Simulation summary

| Compound | Symmetry | Case | Method | Surface energy per unit area [J/m²] |
|---|---|---|---|---|
| (310) Na2SiOS2 surface | Cmc21 | - | r²SCAN+rVV10 | 0.35 |
| (20-1) Sc8Se3S4 surface | C2/m | - | r2SCAN meta-GGA | 0.63 |
| (110) Cu2Ga2Se3S surface | C2 | - | r²SCAN+rVV10 | 0.62 |
| BaSb2O6 | P-31m | (11-22) surface | r²SCAN+rVV10 | 1.08 |
| (121) orthorhombic YNiO3 perovskite surface | - | - | r2SCAN meta-GGA | 1.45 |
| vanadium germanide (V5Ge3) | I4/mcm | (001) slab | r2SCAN meta-GGA | 1.80 |
| (11-23) ordered CaTe0.75S0.25 surface | R3m | - | r²SCAN+rVV10 | 0.46 |
| Ni12Pt3Al intermetallic | P4/mmm | (001) slab | r2SCAN meta-GGA | 2.35 |
| Ba2Si3O8 | P21/c | (102) surface | r²SCAN+rVV10 | 0.92 |
| (310) inverse perovskite Sc3AlC surface | - | - | r2SCAN meta-GGA | 1.90 |
| Li2RuO3 | C2/m | (001) surface | r2SCAN meta-GGA | 1.07 |
| Li4HgBi3 intermetallic | P4/mmm | (110) slab | r²SCAN+rVV10 | 0.51 |
| scandium tin phosphide (Sc2SnP) | R-3m | (10-14) slab | r2SCAN meta-GGA | 0.84 |
| NbMo6 intermetallic | R-3m | (10-17) slab | r2SCAN meta-GGA | 2.97 |
| AgAlO2 | Pna21 | (110) surface | r2SCAN meta-GGA | 1.16 |
| (101) NaBa3Ti5Ta3O21 surface | Cmc21 | - | r2SCAN meta-GGA | 1.04 |
| (10-1) Pb2P2S6 surface | P21/c | - | r²SCAN+rVV10 | 0.36 |
| mercury beryllium telluride (HgBeTe2) | I-42d | (103) slab | r²SCAN+rVV10 | 0.51 |
| nickel iridium phosphide (NiIrP) | F-43m | (110) slab, non-spin-polarized | r2SCAN meta-GGA | 1.62 |
| SrCa2AlN3 | P21/c | (011) surface | r2SCAN meta-GGA | 1.17 |
| barium lanthanum oxide (Ba2LaO3) | Immm | (103) slab | r2SCAN meta-GGA | 0.48 |
| (001) AgHg2BSe4 surface | I-42m | - | r²SCAN+rVV10 | 0.31 |
| lithium niobium oxide (LiNbO2) | P63/mmc | (0001) slab | r2SCAN meta-GGA | 1.14 |
| SrCo2In9 intermetallic | P6/mmm | (21-31) slab, non-spin-polarized | DFT (PBEsol) | 0.82 |